First-principles data

- amorphous Ga-Zn-O with Ga:Zn = 1:5, Zn atom (bonded to 4 O; 3.98 Å from the defect) at an O vacancy (charge 0; the missing O was bonded to 4 Zn; nearest metals Zn at 1.3 Å, Zn at 1.7 Å, Zn at 1.8 Å, Zn at 2.9 Å and Zn at 3.5 Å): HSE06 on r2SCAN geometries (remark: such values missed their lab check; a learned potential made the glass) ⁶⁷Zn quadrupole coupling C_Q (eQV_zz/h) 31.5 MHz